[ωB97X-D3(BJ)] gaseous Al(OAc), name: (acetato)aluminium: shortest Al–O bond length (central atom to ligand) = 2.001 Å, maximum Al–O distance (central atom to ligand) = 2.006 Å, angle between two Al–O bonds = 66 °